DFT results

tetragonal CaVO2H (P4/mmm); PBEsol (remark: not the ground state; doubtful); formation energy: -2.05 eV per atom
Rb3Cr3Se2S4 (P1); PBEsol; volume: 21.8 Å³ per atom